Calculated properties

Calculations on a surface Hf atom (bonded to 6 O, and to Cl of the adsorbate; 1.9 Å below the adsorbate-free surface's top heavy atom; one of 2 alike) beside reacted Si2Cl6 (split into Cl4Si2 (on O) and 2 × Cl (on Hf)) on hydroxylated (-111) surface of monoclinic HfO2 (2.3 terminal OH/nm², 2.3 bridging OH/nm², 2.3 H2O/nm²) (coverage 0.76 per nm²) with r²SCAN ΔSCF on r²SCAN+rVV10 geometries (remark: its lab check passed, but had no case like this; its calibration, in a metal, may not carry over; other products may be lower; less sure for a transition metal in a compound) yield a Hf 4f7/2 BE (vs. E_vac of the adsorbate-free surface, one-point calibration to experiment) of 20.95 eV.